Calculated properties

r2SCAN meta-GGA run on monoclinic HfO2, tantalum in an interstitial position, overall spin moment 1 μB when the defect charge is +4, 0 μB when it is +3 (remark: the spin is unsure; such values missed their lab check) finished: emission width at 0 K (electron capture at charge +4) = 0.45 eV